FeNiP (P6̄2m) | r2SCAN | net magnetization: 0.0 Bohr magnetons per atom
Bi₄TeS₅ (P2₁/c) | r2SCAN+rVV10 | net magnetization: 0.0 Bohr magnetons per atom
Cu2VS2 (C2/m) | r2SCAN+rVV10 | net magnetization: 0.0 Bohr magnetons per atom
MnFe6In4AlO18 (P1) | r2SCAN+U+rVV10 | bulk modulus B_0: 202 GPa
SrAlO2F (P1) | r2SCAN | formation energy ΔE_cp relative to the most competing phases: 63 meV per atom | cohesive energy: 5.94 eV/atom
CaBi₂ZrS₆ (C2/c) | r2SCAN | formation enthalpy: -1.2 eV/atom
Cs₂MgTe₂ (P4̄m2) | HSE06 | theoretical E_g (direct): 2.07 eV
InMo3N5 (C2/m) | r2SCAN | D_calc: 5.75 g/cm^3 | formation energy ΔE_cp relative to the most competing phases: 101 meV per atom | cohesive energy: 5.16 eV/atom | electronic DOS g(E_F): 0.19 per eV per atom
Ba₃FeTiN₄ (C2/m) | r2SCAN | D_calc: 5.31 g/cm^3 | formation energy ΔE_cp relative to the most competing phases: 24 meV per atom | cohesive energy: 4.88 eV/atom
LiInSnP₂S (Pca2₁) | the Wannier-Mott model (on r2SCAN's masses and permittivity) (remark: by the Wannier-Mott model) | theoretical excitonic binding energy entering the optical bandgap: 0.04 eV
Ti2Ga2N (P-3m1) | r2SCAN | D_calc: 5.92 g/cm^3 | formation energy ΔE_cp relative to the most competing phases: 50 meV per atom | cohesive energy: 5.00 eV/atom | electronic DOS g(E_F): 0.40 per eV per atom
AgBi2SbO6 (R-3m) | r2SCAN+rVV10 | D_calc: 7.48 g/cm^3 | formation energy ΔE_cp relative to the most competing phases: 190 meV per atom | cohesive energy: 3.95 eV/atom
LiCo(SCN)₄ (P2/m) | r2SCAN+rVV10 | net magnetization: 0.0 Bohr magnetons per atom
BaCr2RuO6 (C2/m) | r2SCAN+U (remark: the magnetic order is undecided) | net magnetization: 0.4 Bohr magnetons per atom
SnIr₂O₇ (C2/c) | HSE06+D3 (remark: the magnetic order is undecided) | maximum magnetic moment on an individual atom: 0.45 μ_B | volume magnetization μ_0M: 0.00 T
Sc4MnCo6Si (P-3m1), (0001) surface | r2SCAN+rVV10 | WF: 3.1 eV
Sc₃HfH₈ (I4/mmm), (213) facet | r2SCAN | surface energy: 1.4 J/m²
LaAlO3 (C2/c) | r2SCAN | D_calc: 4.80 g/cm^3 | formation energy ΔE_cp relative to the most competing phases: 49 meV per atom | cohesive energy: 6.78 eV/atom [measured: LaAlO3 (perovskite, R-3c): density = 6.532 g/cm³ (from unit-cell volume)]
TaCoSi2 (P4/nmm) | r2SCAN | average volume per atom: 13 A^3/atom
BaSr₅As₃ (P1̄) | r2SCAN | net magnetization: 0.0 Bohr magnetons per atom
V₂P (divanadium phosphide) (Amm2), (111) facet | r2SCAN | surface energy: 2.2 J/m²
Ti₃C (Immm) | r2SCAN | theoretical bandgap: 0.0 eV
Hf₂MnIr (Fm3̄m), (331) facet, no spin | r2SCAN | surface energy: 2.8 J/m²
PdSi₂P₃ (Imm2) | PBEsol+DMFT at 600 K with a fixed double counting | percentage of magnetic-ion-derived states at the poorer edge of the DMFT gap E_g, reported as 0 if E_g is zero or set by a wide band: 0.00 %